B1 MgO, Ni interstitial, each chemical potential set to the energy per atom of the pure element by rev-vdW-DF2 with HSE06 band edges (remark: a lower state may be missing; not checked against measurements) -> E_form (EF at midgap) 7.62 eV, defect charge state q (EF at midgap) 1 e
non-defect O atom near the interface of a-InGa3Zn2O8 with an a-HfO2 overlayer, 5.5 Å into the amorphous HfO2 from interface 2, total charge +1, reaction: O-H → H on another O, sought towards the channel's middle by HSE06 + transition-state theory with a kT/h prefactor (remark: one path at one site in one model; not checked against measurements) -> log10 of the backward rate constant in s⁻¹, including ZPE correction, at 125 °C 4.2, log10 of the backward rate constant in s⁻¹, including ZPE correction, at 400 °C 8.0
the reaction AlH(CH3)Cl* → AlHCl* + CH3* on Al-terminated Al3Ti(110) by optB88-vdW//rev-vdW-DF2 (remark: the same calculation in rev-vdW-DF2 missed its lab check; the saddle is mainly another motion than the bond's breaking) -> activation energy (Ea) relative to the adsorbed reactant state 0.56 eV, transition-state energy relative to the gas-phase reactant -1.20 eV
surface reaction SiH3CH3_ads → SiH2CH3_ads + H_ads on CoSi(100), Co/Si termination by optB88-vdW//rev-vdW-DF2 (remark: the same calculation in rev-vdW-DF2 missed its lab check; it probably has a faster way to split) -> activation energy (Ea) relative to the adsorbed reactant state 0.23 eV, transition-state energy relative to the gas-phase reactant -0.88 eV
F at the (11-21)[1-100] symmetric tilt grain boundary in hcp Ru, substituted for Ru, areal solute concentration 2.39 atoms/nm² by PBEsol + Landauer transport (remark: the same calculation in r2SCAN missed its lab check on pure metals' clean boundaries; the solute changed the boundary's structure) -> additional specific resistance due to the solute 0.217 fΩ m², RA 0.615 fΩ m², 1 − T̄ (T̄ = mean electron transmission probability) 49.0 %, Landauer G/A 0.7963 ×10¹⁵ S/m²
the reaction cyclo[CH2CH2CH2CH2CH]* → cyclo[CH2CH2CH2CHCH]* + H* on Si-terminated TaSi2(10-12) by RPBE//rev-vdW-DF2 (remark: not checked against measurements) -> surface reaction energy ΔE, each adsorbate in its own cell 0.44 eV
EI fragmentation TiF4(C2H4) + e⁻ → [C2H4]⁺ + TiF4 + 2e⁻ (gas phase) by r2SCAN-D4//ωB97X-D3(BJ) (remark: not checked against measurements) -> thermochemical threshold at 0 K 10.34 eV
amorphous phase of In-Ga-Zn-O with 1:3:2 cation stoichiometry, Ga atom (neighbours O at 1.82, 1.87 and 1.88 Å; nearest metal Zn at 2.92 Å; 1.76 Å from the defect) with the most spin in its sphere at an O vacancy (charge +1; the missing O was bonded to 3 In and 1 Ga; nearest metals Ga at 1.8 Å, In at 2.4 Å, In at 2.5 Å, In at 2.6 Å and Zn at 3.0 Å) by HSE06 on r2SCAN geometries (remark: not checked against measurements; a learned potential made the glass; this method's Ga and In couplings were 30 to 70% too small in two measured radicals; the isotropic part lacks core polarization; this form is never the stable one in HSE06) -> ⁶⁹Ga isotropic HFC constant 1971 MHz, principal hyperfine parameter Aii(⁶⁹Ga), smallest by absolute value 1905 MHz, intermediate-magnitude ⁶⁹Ga A-tensor principal component 1907 MHz, largest-magnitude principal component of the gallium-69 hyperfine interaction 2101 MHz
GaInO4Zn (space group P2/m), complex formed by a N atom occupying an O lattice site and a Li atom occupying a Zn lattice site, Ga and Zn ordered in rows, charge +3, spin 1/2, on the O site with 2 Ga and 2 Zn at a mean 1.99 Å, about C1 symmetry, nucleus: Li with 2 O at 1.74 to 1.80 Å, 1 N at 1.86 Å and 1 Ga at 2.59 Å, part of the defect, 1.86 Å from the atom with the most spin by HSE06 -> atomic p spin population ρp (PAW sphere) 0.005 electrons
Mo(NH)* → MoN* + H* on the Mo/N-terminated β-Mo2N(001) surface by rev-vdW-DF2 (remark: this method puts whole depositions too far uphill; the program warned about an electronic state) -> surface reaction energy ΔE, each adsorbate in its own cell -0.22 eV
RuO4 on the bare p(2×2)-reconstructed Si(100) surface with buckled dimers, coverage 0.85 per nm², reacted: 4 of its O on 1 Si, inserted into a surface bond, and in the surface 1 Si-Si bond opened by RPBE-D3//r2SCAN+rVV10 (remark: the same calculation in r2SCAN+rVV10 missed its lab check) -> reactive chemisorption energy, gas-phase reference (negative = exothermic) -6.39 eV
Pt(MeCp)Me3 adsorbed on bare Cu(111), coverage 1.14 per nm², intact by r2SCAN+rVV10 -> net charge of the adsorbed species by Bader partitioning 0.04 e, change in surface work function due to the adsorbate -0.82 eV
gas-phase protolysis Ir(EtCp)(cod) + N2H4 → Ir(NH2NH)(cod) + EtCpH, EtCpH: 1-ethylcyclopentadiene, cod: 1,5-cyclooctadiene by ωB97X-D3(BJ) -> molar reaction entropy ΔrS at T = 298 K and p = 1 bar 27.8 J/(mol K), vibrational zero-point term in ΔrH -4.0 kJ/mol
CZr (space group Fm-3m) by optB86b-vdW on r2SCAN geometries -> heat of formation (against diamond) -0.99 eV per atom
a free-standing (101) film of 8 cation layers cut from polar orthorhombic (Pca21) Hf0.5Zr0.5O2, polar axis c, Hf and Zr in alternate planes, with 1 × (OH⁻ added on the positive face and H⁺ added on the negative face) per 37 Å² cell by r2SCAN+rVV10 (remark: not checked against measurements) -> average metal–oxygen bond distance for O bonded to 2 cations at the positively poled surface 2.02 Å, mean Bader partial charge on oxygen atoms bridging 2 cations at the face toward which the polarization points -1.28 e, average metal–oxygen bond distance for O bonded to 3 cations at the positively poled surface 2.17 Å, mean Bader partial charge on oxygen atoms bridging 3 cations at the face toward which the polarization points -1.33 e, average M–(μ_2-OH) bond length at the P+ surface 2.22 Å, average Bader charge of OH coordinated to 2 cations on the positively polarized surface -0.70 e
Sr-Sn co-doped wurtzite AlN with 4.17% Sr and 4.17% Sn on the cation sites, stress-free, Al44Sr2Sn2N48 SQS supercell, one configuration, monodomain by r2SCAN+rVV10 (remark: this method missed its lab check) -> piezo coefficient d33 6.0 pm/V, piezo coefficient d31 -2.4 pm/V, piezo coefficient d15 -3.5 pm/V, effective thin-film piezoelectric constant d33,f, clamped in plane, along c 4.50 pm/V
amorphous phase of In-Ga-Zn-O with 10:1:1 cation stoichiometry, 60 In atoms, defect-free, melt-quenched sample 3 by r2SCAN (remark: not checked against measurements; a learned potential made the glass) -> mean initial-state 1s binding energy of the 4 In atoms bound to 4 O minus that of all In atoms 0.28 eV, mean initial-state 1s binding energy of the 22 In atoms bound to 5 O minus that of all In atoms 0.09 eV, mean initial-state 1s binding energy of the 31 In atoms bound to 6 O minus that of all In atoms -0.09 eV, mean initial-state 1s binding energy of the 3 In atoms bound to 7 O minus that of all In atoms -0.08 eV
Y in place of Hf paired with a vacancy of O at the 180° domain wall on (110) in polar orthorhombic (Pca21) Hf0.5Zr0.5O2, with the tetragonal pattern reversed and the polar layers in register, cations ordered in planes that alternate along c, charge +1, defect at (0, 0, 0) and (0.25, -0.25, -0.25) of the non-polar parent's cell, 3-fold O site, one defect per 74 Å² of wall by PBEsol on r2SCAN+rVV10 geometries (remark: not checked against measurements; the defect changes its form as the wall passes; a layer can be half reversed, so the wall's places are only nominal; the wall slides freely from some places; the wall is held partway through a step, so it depends on the defects' spacing; uncorrected for its images' field, which can attract the wall) -> binding energy of the defect to the domain wall, positive for attraction 0.651 eV
interstitial O in a stack of amorphous SiO2 between Pt(111) electrodes, 1.0 Å from the electrode's outer plane at interface 2, 9.9×10¹³ per cm² by r2SCAN (remark: one site in one model; only its sign was checked against measurements) -> shift in electron barrier height (positive if the EWF increases) 0.11 eV
MoSi2 (space group I4/mmm), C11b-type structure, uniaxially strained normal to (110), without Poisson contraction by r2SCAN (remark: past the first instability in r2SCAN) -> lowest phonon frequency at 12% tensile strain (small-supercell wavevectors, translational modes excluded, negative if imaginary) -2.36 THz, lowest phonon frequency at 18% tensile strain (small-supercell wavevectors, translational modes excluded, negative if imaginary) -5.40 THz
wurtzite GaN (space group P63mc), Pt atom occupying a Ga lattice site, total magnetization (μB): 2 for q = -1, 1 for q = -2 by HISS -> configuration-coordinate difference ΔQ between the q = -1 and q = -2 equilibrium geometries 5.09 amu^½ Å, maximum atomic displacement between charge states -1 and -2 0.35 Å
oxygen vacancy near the interface of silicon (001) with SiO2, 0.0 Å into the Si from interface 1, total charge 0, reaction: Si-Si + HF → Si-F + H-Si by r2SCAN (remark: one path at one site in one model; an end point may not be fully relaxed; more than one step, with one saddle converged; the path dips below its start; the reactants have a lower arrangement; not checked against measurements) -> forward reaction barrier 1.40 eV
gas-phase electron-impact dissociative ionization e + SbH2(SiH3) → SbH2⁺ + SiH3 + 2e by r2SCAN-D4//ωB97X-D3(BJ) (remark: not checked against measurements) -> thermochemical threshold at 0 K 11.18 eV
zinc-blende InAs (space group F-43m), interstitial H, charge +1, no free-carrier scattering by r2SCAN + T-matrix and Boltzmann transport (remark: this method missed its lab check on dopants that give free carriers; the defect's scattering is probably a little low; the host's gap nearly or wholly closes in this functional; rough, as an atom is too loosely held to be harmonic) -> defect density threshold for 10% suppression of κph at T = 300 K 5.3e+18 per cm³, defect density threshold for 50% suppression of κph at T = 300 K 1.1e+20 per cm³
initially bare (110) surface of rutile TiO2 after exchanging 0.9 oxygen atoms per square nanometer for 2 bromine atoms apiece, reaction O(surface) + Br2(g) → 2 Br(surface) + 1/2 O2(g), 1.15 nm² surface cell by HSE06//r2SCAN+rVV10 (remark: not checked against measurements; a rebuilt layer, which a real surface needn't reach; sensitive to the slab's thickness) -> avg. reaction energy, zero to current coverage 0.55 eV
SiON wet-etch step in which F⁻ cleaves the Si-N bond of the model cluster Si(OSiH3)2(OH)-NHSiH3 in water, 3 added explicit waters, c(etchant) = 1 mol/L, along the associative path by ωB97M-V/SMD//B3LYP-D4 (remark: this method missed its lab check; ωB97M-V's Si-N barriers are far below those from measured etch rates) -> effective activation Gibbs energy at 25 °C (maximum rise above the lowest preceding minimum, reactants included) 66.0 kJ/mol, log₁₀(k_TST/s⁻¹) per bond (25 °C, [etchant] = 1 M) 1.2, log k2 (Eyring, per bond, k2 in M⁻¹ s⁻¹, 25 °C, infinite dilution) 1.2
h-BN (space group P63/mmc), vacancy of B next to interstitial H, at the measured lattice, charge 0, Cs symmetry, atom: the defect's H, with 1 N as neighbours by r2SCAN -> highest local vibrational mode (LVM) frequency with only this atom allowed to move 3214 cm^-1, second-highest vibrational wavenumber from the single-atom partial Hessian (all other atoms frozen) 1177 cm^-1, ν̃_E (softest axis, all other atoms fixed) 451 cm^-1
gas-phase DEA process e⁻ + Mg(NH2) → Mg + NH2⁻ by r2SCAN-D4//ωB97X-D3(BJ) (remark: not checked against measurements) -> thermochemical threshold at 0 K 1.52 eV
Ge3IrLa (space group I4mm), DFT-r2SCAN optimised crystal structure by r2SCAN -> resistivity–mean free path product for transport along a, constant-λ approximation 25.1 ×10⁻¹⁶ Ω m², ρ₀λ product along c (constant mean free path approximation) 17.4 ×10⁻¹⁶ Ω m², product of bulk resistivity and electron mean free path ρ0λ (constant λ, conductivity averaged over directions) 21.9 ×10⁻¹⁶ Ω m²
amorphous SiOCN with 11% H (modelled as Si40O40N18C10H14), one HF molecule, at one cell's bottleneck, centred 2.55 Å from the nearest atom of the undisturbed glass, closest contact H to O 2.33 Å by rev-vdW-DF2 on r2SCAN+rVV10 geometries (remark: not checked against measurements; the glass is a bond-switching model; for the intact gas, which may also react with the glass) -> ETS − E_gas for permeation (TS: highest point of the easiest path through the glass, gas: free-gas reference state) -0.32 eV, diffusion activation energy ED (maximum along the most favourable pathway through the glass, measured from the most stable site) 0.37 eV
gaseous LaH(OMe)2, name: hydridodimethoxolanthanum by CCSD(T)//ωB97X-D3(BJ) (remark: not checked against measurements) -> ionisation energy (vertical) 8.17 eV, first adiabatic ionization energy (cation relaxes to a rearranged structure) 6.90 eV, vertical first electron affinity 0.48 eV, adiabatic electron affinity 0.55 eV, vertical photodetachment energy of the anion 0.66 eV
oxygen vacancy in 4:1:1 amorphous In-Ga-Zn oxide (In:Ga:Zn cation ratio), realization no. 2 of the 174-atom cell, electron chemical potential at the CBM, atomic reference ½O2 by DD-PBE0 (remark: a learned potential made the glass; not checked against measurements; corrected for the glass's own relaxation) -> ΔEf of the most stable configuration among the sites, q = +2 2.45 eV